Calculated properties

1. α-cristobalite SiO2(101) with 4.9 OCH3 per nm², tricarbonyl(trimethylenemethane)ruthenium adsorbed, 1.63 nm² cell: r²SCAN+rVV10 supercell dipole moment change due to adsorption, positive when the positive end points to the vacuum -0.44 e Å, ΔE_ZPE of adsorption 0.02 eV, entropy change upon adsorption within the harmonic approximation, T = 250 °C, p = 1 bar -171 J/(mol K)